Calculated properties

[rev-vdW-DF2] Mo-Zn compound MoZn₆ [Fm3̄m]: V/N = 16 A^3/atom
[PBEsol + transition-state theory with r²SCAN vibrations] Al-Mo compound Al₈Mo₃ [C2/m], Al interstitial, β = 101° (remark: the same calculation in r2SCAN missed its lab check on diffusion in compounds; the path runs obliquely to this direction): lg D of the migrating defect in the [001] direction (c axis), D in cm² s⁻¹, 300 °C = -14.2
[RPBE on rescaled r²SCAN geometries] NiAl [Pm-3m], free-standing 1.07 nm thick (111) film, 13 atomic layers, both faces Al-terminated, with 7.1 F atoms/nm² adsorbed in an ordered layer on the top face (remark: this method missed its lab check on elements' work functions): average work function of the top and bottom surfaces = 5.82 eV
[PBEsol + Boltzmann transport] ZrAu3 [Pmmn], with the a axis shorter than b (remark: the same calculation in r2SCAN missed its lab check): ρ_ph along the a axis at 673 K = 66.1 μΩ-cm, ρ_b(673 K), phonon-limited = 39.4 μΩ-cm, ρ_c(673 K), phonon-limited = 90.5 μΩ-cm, ρ_ph,avg at 673 K (average over directions) = 58.2 μΩ-cm
[r²SCAN with semicore states] a-GaZnO (Ga:Zn = 5:1), O atom (bonded to 2 Ga and 1 Zn at 1.85 to 2.02 Å), non-defective cell, melt-quench realization 1 (remark: such values missed their lab check; a learned potential made the glass): ¹⁷O quadrupole coupling constant (C_Q) = 5.98 MHz
[DFT (LDA)] polar orthorhombic (Pca21) Hf₀.₅Zr₀.₅O₂ with Y on 6.25% of the cation sites and compensating vacancies on 1.56% of the O sites, (111) film with ε_xx = ε_yy = -1% in the film plane, one Hf₁₅Zr₁₅Y₂O₆₃ SQS supercell, homogeneous reversal via space group Pbcm, O atoms traversing the cation planes (remark: not checked against measurements): activation barrier for ferroelectric switching = 142.3 meV per formula unit, reaction energy of polarization switching, E_final − E_initial, without dopant rearrangement = 6.3 meV per formula unit, spontaneous polarisation along c, taken as half the switched charge = 65.8 μC/cm2
[rev-vdW-DF2//r²SCAN+rVV10] Si(001)-(2×1)-Cl surface, one Ge atom located just below the surface reaction site, reaction H2(g) + Cl* → H* + HCl(g) (exchange with a surface group; the two bonds swap partners) at a surface Si atom, cell cross-section 2.36 nm² parallel to the surface (remark: not checked against measurements): adsorption energy of the reactant before it reacts (negative values mean binding) = -0.04 eV, reaction energy with both reactants and products at infinite separation = 0.78 eV, reaction energy from separated reactants to adsorbed products, before desorption = 0.63 eV, desorption energy of the gaseous product = 0.15 eV
[HISS] interstitial H near the interface of amorphous Al2O3 on amorphous In3GaZn2O8, 2.5 Å into the amorphous In3GaZn2O8 from interface 1, bonded to 1 O at charge +1, bonded to 1 O at charge -1 (remark: one site in one model; one charge is only metastable; the glass itself may hold the carrier; the H stays a proton, with its electrons on the stack's own atoms; the same calculation in HSE06 missed its lab check): defect level (+1/-1) above E_V of a-In₃GaZn₂O₈ = 3.64 eV